1. rock-salt scandium nitride in Fm3̄m, +2.4% uniaxial strain parallel to [110]: PET-MAD-S 1.6 (machine-learned potential) lowest zone-center optical phonon frequency (negative if imaginary) 331.2 cm-1